compound, space group, system, functional, remark, substitution energy [eV]
CuNiP, F-43m, "Zn substituting for Ni, 1 in 8", HSE06, doubtful: it includes the strain energy of another functional's geometry, 0.34
YTi₂Co₂, I4/mmm, "iron atom occupying a cobalt lattice site, substitution level 1/10", rMS-RPBEl, doubtful: it includes the strain energy of another functional's geometry, 0.57
M-GdTaO₄, -, "selenium atom occupying a tantalum lattice site, substitution level 1/4", PBEsol, -, 8.64
SnPtS₂Te₂, P3m1, "chlorine atom occupying a sulfur lattice site (site 1 of 2), substitution level 1/8", LDA, doubtful: it includes the strain energy of another functional's geometry, -0.54
BaSr₂Ca₃, P4/mmm, "yttrium atom occupying a strontium lattice site, substitution level 1/8", rev-vdW-DF2, doubtful: it includes the strain energy of another functional's geometry, 0.45
SnGe₂Se₂Te, P3m1, "antimony atom occupying a germanium lattice site (site 2 of 4), substitution level 1/12", PET-OMat-S (machine-learned potential), -, 0.32
CdAs2, I4122, "Pt substituting for Cd, 1 in 8", LAK, doubtful: it includes the strain energy of another functional's geometry, 0.76
HgZn₅Te₆, R3, "arsenic atom occupying a tellurium lattice site (site 2 of 4), substitution level 1/12", r2SCAN, -, 1.31